First-principles data

compound  symmetry  case  method  remark  result
gas-phase protolysis Pt(CH3)2(cod) + (CH3)2NNH2 → Pt(CH3N(CH3)NH)(CH3)(cod) + CH4  -  cod: 1,5-cyclooctadiene  transition-state theory with Eckart tunneling on PBE0-D3(BJ)//ωB97X-D3(BJ)  the same calculation in ωB97M-V missed its lab check on rates  log₁₀ of the rate coefficient in cm³ molecule⁻¹ s⁻¹ at 100 °C in the high-pressure limit -33.3; log₁₀ of the rate coefficient in cm³ molecule⁻¹ s⁻¹ at 200 °C in the high-pressure limit -29.9; log₁₀ of the rate coefficient in cm³ molecule⁻¹ s⁻¹ at 300 °C in the high-pressure limit -27.6; log₁₀ of the rate coefficient in cm³ molecule⁻¹ s⁻¹ at 400 °C in the high-pressure limit -25.9
a-Al2O3-coated a-InGaZnO4  -  O atom (bonded to 3 Al at 1.74 to 1.90 Å; 2.5 Å from the defect's centre; 5.1 Å into the amorphous Al2O3 from the interface) at an O vacancy (charge 0; 5.1 Å into the amorphous Al2O3 from the interface) in a stack  HSE06 ΔSCF  atoms' shifts narrowly missed their lab check; one small model of the interface  ΔBE(O 1s) vs. the interior mean of defect-free amorphous Al2O3 -0.58 eV
a-In–Ga–Zn–O with cation ratio In:Ga:Zn = 1:2:1  -  O atom (bonded to 1 In, 1 Ga and 1 Zn; 3.72 Å from the defect) at an O vacancy holding one H (charge +1; as H on metal; the missing O was bonded to 1 In and 2 Ga; nearest metals Ga at 1.6 Å, Ga at 2.8 Å, In at 2.8 Å, In at 2.9 Å and Zn at 3.2 Å)  LAK on r2SCAN geometries  such values missed their lab check; a learned potential made the glass  ¹⁷O quadrupolar coupling constant C_Q 4.44 MHz
a-In–Ga–Zn–O with cation ratio In:Ga:Zn = 2:3:1  -  O atom (bonded to 1 In and 2 Ga at 1.80 to 2.15 Å), defect-free, quenched sample 3  DFT (r2SCAN)  such values missed their lab check; a learned potential made the glass  ¹⁷O quadrupolar coupling constant C_Q 4.09 MHz; quadrupolar asymmetry 0.86
O_i in a melt-quenched a-InGaZnO4 model, dT/dt = -270 K/ps during the quench  -  at a site where it rests at charge 0 as a peroxide ion, with O bonded to Ga at 1.84 Å, Zn at 2.01 Å, and O bonded to In at 2.13 Å, Fermi level at the conduction band minimum, against ½O2  DD-PBE0  a learned potential made the glass; not checked against measurements, and a related check on crystals missed; one site in one model  E_f (q = -2) -2.02 eV
clean m-ZrO2(-111)  -  surface Zr atom (bonded to 5 O, and to F of the adsorbate; 1.0 Å below the adsorbate-free surface's top heavy atom) beside the adsorbed product of the step WF5* → WF4* + F* (earlier: WF6 dissociates at its bond to F), coverage 0.75 per nm²  HSE06 ΔSCF on r2SCAN+rVV10 geometries  its lab check passed, but had no case like this; the product may have lower forms; less sure for a transition metal in a compound  ΔBE(Zr 3d5/2) vs. the substrate peak 0.52 eV
amorphous In-Ga oxide (In:Ga = 1:5)  -  O atom (bonded to 3 Ga; 2.81 Å from the defect) at an O vacancy holding one H (charge +1; as H on metal; the missing O was bonded to 3 Ga; nearest metals Ga at 1.7 Å, Ga at 2.1 Å, Ga at 2.2 Å, Ga at 3.4 Å and Ga at 3.6 Å)  LAK on r2SCAN geometries  such values missed their lab check; a learned potential made the glass; the structure isn't a minimum in HSE06  ¹⁷O quadrupolar coupling constant C_Q 6.59 MHz
beta-Si3N4  No. 176  defect pair of a nitrogen-site vacancy and a carbon substitutional on silicon (V_N–C_Si), on the N site with 3 Si neighbours at a mean 1.74 Å, net spin 0 μB at charge -1 and 1 μB at charge -2, in a metastable form at charge -2  DD-r2SCAN  such values missed their lab check  full width at half maximum of the emission band at 0 K for hole capture at charge -2 0.59 eV
aqueous reaction H3PO4 + [Si(O)(OSiH3)3]⁻ → [Si(O)(OSiH3)2(OP(O)(OH)2)]⁻ + SiH3(OH)  -  undissociated molecules at 1 mol/L in pure water, no explicit solvent  ωB97M-V/SMD//B3LYP-D4  checked against only a few measurements  free-energy change ΔG from reactants to products at 25 °C -66.1 kJ mol⁻¹; electronic energy of reaction -74.2 kJ mol⁻¹
Ni3Si  Pm-3m  Ta migration by the vacancy mechanism, on Ni's site, paired with a vacancy of Ni  PBEsol on r2SCAN geometries  the same calculation in r2SCAN missed its lab check; an upper bound  activation energy of diffusion at a fixed vacancy concentration 0.75 eV
cubic Sc2O3  Ia-3  N on O's site, net spin 0 μB at charge +1 and 1 μB at charge 0  hybrid DFT (HSE06)  a lower electronic state was found; such energies were too low in their lab check  E_abs for hole photoemission to the valence band from q = +1 (vertical) 5.67 eV
initially bare Nb(110), after adsorbing 19.6 F per nm²  -  removal of one surface atom as NbF5(g), 0.92 nm² cell  r2SCAN+rVV10  not checked against measurements; a rebuilt layer, which a real surface needn't reach; an upper bound  lowest removal energy found among the sites, with any ligands supplied by the surface 0.79 eV
loss of one H atom from adsorbed CH2CCHC(CH2)O to the surface, forming CH2C(O)CHCCH* and H*, on Al-terminated NiAl(100)  -  -  r2SCAN+rVV10//rev-vdW-DF2  the same calculation in rev-vdW-DF2 missed its lab check  activation energy from the adsorbed reactant 0.70 eV
an extra Ni atom in amorphous Al3O3N  -  charge +3, Fermi level at mid-gap, mean over cells' lowest sites  PBEsol on r2SCAN geometries  not checked against measurements; a learned potential made the glass; the glass settled further in some cells  insertion energy relative to bulk Ni 4.31 eV; solution energy relative to an isolated Ni atom -1.15 eV
a-In–Ga–Zn–O with cation ratio In:Ga:Zn = 5:1:6  -  O atom (bonded to 2 In and 1 Zn; 3.93 Å from the defect) at an O vacancy holding two H (charge 0; as two H on metals; the missing O was bonded to 4 Zn; nearest metals Zn at 1.9 Å, Zn at 1.9 Å, Zn at 1.9 Å, Zn at 2.2 Å and Ga at 3.5 Å)  LAK on r2SCAN geometries  such values missed their lab check; a learned potential made the glass  ¹⁷O quadrupolar coupling constant C_Q 3.85 MHz
O vacancy near the interface of SiO2 on Si3N4 (model 2)  -  3.2 Å into the amorphous SiO2 from interface 1, at a site bonded to 2 Si  hybrid DFT (HSE06)  one site in one model; this method missed its lab check  effective correlation energy U_eff at charge state +1 -1.51 eV; effective correlation energy U_eff at charge state 0 4.70 eV
2H-AlN  -  tantalum substitutional on aluminum (Ta_Al), charge 0, spin 1, about C3v symmetry, nucleus: Al with 4 N at 1.89 to 1.97 Å, 4.62 Å from the atom with the most spin  hybrid DFT (HSE06)  -  ²⁷Al quadrupolar coupling constant 5.81 MHz; η_EFG 0.00; Voronoi spin population of the atom 0.003 electrons; atomic p spin population ρp (PAW sphere) -0.001 electrons; Nd↑ − Nd↓ in the atom's PAW sphere 0.001 electrons
interstitial O near the interface of amorphous ZrO2 on amorphous Al2O3  -  0.2 Å into the amorphous Al2O3 from interface 2, bonded to 1 Al + 1 O + 2 Zr at charge 0, bonded to 2 Al + 1 Zr at charge -2  DFT (r2SCAN)  one site in one model; the defect moves or rebonds away from this site; not converged with the cell's size; its depth differs with its charge; the same calculation in HSE06 missed its lab check  effective correlation energy U_eff at charge state -1 -0.38 eV
TS1 for Zr–O cleavage by HF in the ZrO2 cluster model Zr(OH)3-OZr(OH)3 in aqueous solution  -  1 further explicit water, etchant at 1 mol/L, a path on which the metal first binds the new group; at this point: Zr-F forms and H transfer  ωB97M-V/SMD//B3LYP-D4  -  Zr-O WBO (bond to leaving group) 0.91; q_IAO(central Zr) 1.82 e; leaving O atom charge (IAO) -0.83 e; Wiberg bond order (WBO) of the forming zirconium–fluorine bond 0.06
bare GaN(10-10) surface  -  Mo atom (bonded to 6 C, and to Ga of the surface) of intact adsorbed Mo(CO)6, coverage 1.01 per nm²  r2SCAN ΔSCF on r2SCAN+rVV10 geometries  not checked against measurements; less sure for a transition metal in a compound  core-level Mo 3d5/2 binding-energy shift relative to Mo bonded to 6 C in gaseous hexacarbonylmolybdenum -0.89 eV; initial-state part of the Mo 3d5/2 shift (relative to Mo bonded to 6 C in gaseous hexacarbonylmolybdenum) 0.58 eV; final-state (screening) part of the Mo 3d5/2 shift (relative to Mo bonded to 6 C in gaseous hexacarbonylmolybdenum) -1.47 eV
amorphous gallium zinc oxide with an atomic Ga:Zn ratio of 5:1  -  Ga atom (bonded to 4 O at 1.82 to 1.87 Å) (the lower in coupling of 2 such), defect-free, quenched sample 8  HSE06 on r2SCAN geometries  such values missed their lab check; a learned potential made the glass  ⁷¹Ga quadrupole coupling constant (C_Q) -13.1 MHz
a-In–Ga–Zn–O with cation ratio In:Ga:Zn = 10:1:1  -  In atom (bonded to 6 O at 2.07 to 2.56 Å), defect-free, quenched sample 5  DFT (r2SCAN)  such values missed their lab check, which had only other elements; a learned potential made the glass  ¹¹⁵In NMR quadrupolar coupling parameter C_Q -198 MHz; quadrupolar asymmetry 0.43
P42/nmc Al:ZrO2 (6.25% Al on the cation sublattice, 1.56% compensating V_O on the O sublattice, dopants filling adjacent (010) cation planes in sequence, indexed in the polar-phase cell)  -  stress-free, Zr30Al2O63 cell  DFT-LDA  the same calculation in r2SCAN+rVV10 missed its lab check  relative energy (polar Pca2_1 phase = 0) -44.9 meV per formula unit
Pd(111) (clean surface)  -  C atom (bonded to 3 H and N; one of 2 alike) of intact adsorbed SiMe3(NMe2), coverage 0.95 per nm²  PBEsol ΔSCF on r2SCAN+rVV10 geometries  its lab check passed, but had no case like this  C 1s binding energy (referenced to the Fermi level, calibrated to one measured line) 285.02 eV
Cl transfer to the surface (AlCl3* → AlCl2* + Cl*) on the Al-terminated Al3Ta(110) slab with a preadsorbed Br layer of 7.2 atoms nm⁻²  -  1.4 nm² cell  RPBE//rev-vdW-DF2  the layer has a lower arrangement that the search missed; the surface itself rearranges; may include a further rebuilding of the surface; any barrier to entering the layer is left out  transition-state energy relative to the gas-phase reactant 0.86 eV
SiH3Cl* → SiH2Cl* + H* step on Ni-terminated δ-Ni2Si(100), indexed with b < a < c, at an Si precoverage of 13.4 nm⁻²  -  1.05 nm² cell  rev-vdW-DF2  this method missed its lab check on clean surfaces' barriers; the surface itself rearranges; it binds differently on the clean surface  difference in gas-referenced transition-state energy between the covered and clean surfaces (covered − clean) 1.97 eV
zinc-blende CdTe  F-43m  vacancy of Te, in its lowest form at each charge  DFT (r2SCAN)  not checked against measurements  minimum principal component of the elastic dipole tensor for q = 0 (positive = expansive) -9.8 eV; intermediate eigenvalue of the elastic dipole tensor in charge state 0 (positive for lattice expansion) -4.9 eV; maximum eigenvalue of the elastic dipole tensor Pij for q = 0 (positive = expansive) -4.0 eV
reaction AlH(CH3)2* → Al(CH3)2* + H* on Al/Sc-terminated Al3Sc(111) precovered with 2.5 (MeCp) per nm²  -  2.03 nm² cell  RPBE//rev-vdW-DF2  the surface itself rearranges; the layer rearranges into a higher form than its reference, and a lower one may exist; may include a further rebuilding of the surface  activation energy from the adsorbed reactant 0.12 eV; reverse activation energy relative to the separately adsorbed products 0.29 eV; transition-state energy relative to the gas-phase reactant 0.17 eV
step SiH3Cl* → SiH2Cl* + H* on Cp-precovered CoSi(100) (Co/Si termination, 1.9 Cp nm⁻²)  -  1.56 nm² cell  optB88-vdW//rev-vdW-DF2  the same calculation in rev-vdW-DF2 missed its lab check on clean surfaces' barriers; the clean surface's value is doubtful; the clean surface's cell may differ in width  difference in gas-referenced transition-state energy between the covered and clean surfaces (covered − clean) -0.03 eV
WBr5 + CH3CH2OH → W(CH3CH2O)Br4 + HBr (gas-phase protonolysis)  -  -  ωB97X-D3(BJ)  -  first reactant's reacting W–Br bond length 2.39 angstrom; Mayer bond order of the reacting W-Br bond in the first reactant 1.20; q(W) (Hirshfeld, reactant 1) 0.39 e; length of the hydrogen–oxygen bond that reacts in the second reactant 0.96 angstrom; Mayer bond order in reactant 2 of the H–O bond involved in the reaction 0.98
Al(111) (clean surface)  -  C atom (in CO; bonded to O, and to Al of the surface; one of 2 alike) of the adsorbed product of the step W(CO)5* → W(CO)4* + CO* (earlier: W(CO)6 dissociates at its bond to CO), coverage 0.91 per nm²  RPBE ΔSCF on r2SCAN+rVV10 geometries  its lab check passed, but had no case like this; the product may have lower forms  C 1s binding energy (referenced to the Fermi level, calibrated to one measured line) 285.59 eV
zincblende BP  -  lanthanum substitutional on boron (La_B), charge +1, 1 unpaired electron, La relaxed off the site, no free-carrier scattering, 1e20 defects/cm³  PBEsol (partly with r2SCAN force constants) + T-matrix and Boltzmann transport  the same calculation in r2SCAN missed its lab check on dopants that give free carriers; leaves out scattering by the defect's spin or reorientation; rough, as its electronic state depends on the k-points; sensitive to a small gap between the defect's levels  κL (300 K, defect mass perturbation only) 132 W m⁻¹ K⁻¹; lattice thermal conductivity at room temperature with defect scattering from force-constant changes only 133 W m⁻¹ K⁻¹